Calculated properties

Task: estimate the GFN1-xTB (tight binding) result for tetragonal ordered Sn<sub>0.125</sub>Si<sub>0.875</sub> in #115 (same cell size and shape as GeSi<sub>7</sub>).
Answer: elastic constant C<sub>44</sub> 37.29 GPa, Voigt-Reuss-Hill Poisson ratio ν<sub>VRH</sub> 0.342, longitudinal wave velocity of the polycrystalline aggregate 7.064 km s⁻¹, shear sound speed (polycrystalline) 3.463 km s⁻¹ and Debye temperature from elastic constants 411.7 K

Task: estimate the PBEsol result for orthorhombic CaCd<sub>2</sub>S<sub>3</sub> in #65.
Answer: density of states within about 0.2 eV of the Fermi energy 0.181 states/eV per atom

Task: estimate the PBEsol result for rhombohedral Ga₅BiAl₂O₁₂ in No. 146.
Answer: direction-averaged hole mass m<sub>h</sub> (harmonic mean) 2.815 m_e

Q: What does r²SCAN give for IrCo2Al6 in P4/mmm (at 4 GPa)?
A: The density of states within about 0.2 eV of the Fermi energy is 0.358 states/eV per atom.

Q: What does MACE-MPA-0 (machine-learned potential) give for WMoRh3Al7 in P312?
A: The formation energy is -0.4 eV atom⁻¹.

Q: What does SevenNet-l3i5 (machine-learned potential) give for stannite-type Cu<sub>2</sub>FeSnSe<sub>4</sub> (+1.5% (001) biaxial strain)?
A: The strain energy is 1.894 meV atom⁻¹ and the mean biaxial stress (tension positive) is 0.857 GPa.

Q: What does PBEsol give for hexagonal CdS in #186 ([0001] axis strained uniaxially by -1.5%)?
A: The calculated direct gap E<sub>g</sub>,dir is 0.999 eV.
When unstrained CdS (sphalerite, F-43m) is measured, the band gap is 2.4 eV.

Q: What does PET-MAD-S 1.6 (machine-learned potential) give for tetragonal HfCrFe<sub>2</sub> in #123 ([001] axis strained uniaxially by -3.6%) (remark: without LO-TO splitting)?
A: The highest Γ-point phonon frequency is 295 1/cm.

Q: What does r²SCAN give for ZnInAlO4 in Imma?
A: The maximum first-shell In–neighbour separation r<sub>max</sub> is 2.162 Å.

Task: estimate the rigid-ion Morse (force field) result for monoclinic Ti<sub>3</sub>SiO<sub>8</sub> in #12 (+1% (001) biaxial strain).
Answer: average volume per atom 10 A^3/atom

Q: What does TPSS give for tetragonal WFeCu<sub>2</sub>Sb<sub>2</sub> in #99 (remark: doubtful: the average over energy may be far from the value at the Fermi level itself, and can even change the other way)?
A: The density of states within about 0.4 eV of the Fermi energy is 0.696 states/eV per atom.

Q: What does PBE give for monoclinic SnGe<sub>4</sub>SiN<sub>8</sub> in #12?
A: The average volume per atom is 11 A^3/atom.